Simulation summary

Calculations on AuO2Y2 in I4/mmm with optB88-vdW yield a formation energy from the elements of -2.91 eV/atom.
With r²SCAN+SOC, we obtain for Zn2LaS3 in P-3m1 a formation energy from the elements of -1.15 eV/atom.